Calculated properties

orthorhombic TaVO₅ (Pnma), Br atom occupying an O lattice site (site 1 of 4), substituted fraction x = 1/20
functional: B3PW91
remark: doubtful
calculated largest energy gap near the Fermi level: 1.748 eV

Sn2S3Se (Cm), sheet, 1 layer
functional: HSE06@PBE
calculated band gap Eg: 1.86 eV

tetragonal LaBi₂O₄I (P4/mmm), neutral I-on-Bi antisite, pure-element reservoirs, 32-atom supercell
functional: PBEsol
E_form: 2.74 eV

rhombohedral FePtPdNi (R3m), (11-20) surface plane, 6.7-Å-thick slab
functional: PBEsol
specific surface energy: 2.21 J m⁻²

monoclinic In₆BiSb₂Se₃ (C2/m)
functional: PBEsol
mass per unit volume: 7.252 g/cm3
⟨dNN⟩: 2.939 Å
a-axis lattice constant: 13.20 Å
unit cell dimension b: 5.980 Å
lattice parameter c: 8.401 Å
lattice parameter β (conventional cell): 107.8 °

tetragonal MnCo₂Sn (P4/mmm)
functional: PBEsol
DOS near EF (about ±0.4 eV): 0.547 states/eV per atom
spin polarization near EF: 31.45 %
maximum spin magnetic moment on a single atom: 3.171 μ_B
observed: MnCo2Sn (L2_1, Fm-3m): ordered moment 3.6 μB (for Mn)

hexagonal Hf₂Fe₃Sn (P6₃/mmc), neutral Hf vacancy defect, supercell of 36 atoms
functional: r2SCAN
remark: doubtful
total spin magnetic moment of the cell: 30.02 μ_B

monoclinic BaSrHf₂O₆ (Pm)
functional: HSE06
average distance between Ba and its 5 nearest neighbours: 2.619 Å
average distance between Sr and its 5 nearest neighbours: 2.552 Å

Heusler TiCu₂Al, Ga atom occupying an Al lattice site, substituted fraction x = 1/8
functional: BEEF-vdW
DOS near EF (about ±0.4 eV): 0.509 states/eV per atom

monoclinic Sr₄RhAg (C2/c)
functional: PBEsol
incompressibility: 24 GPa

hexagonal MgLaCu₂ (P6₃/mmc)
functional: PBEsol
average volume per atom: 20.0 A^3/atom

RhNi4Cu4 (I4/mmm), (110) surface, 10.7 Å film
functional: HSE06
remark: doubtful
vacuum work function: 4.16 eV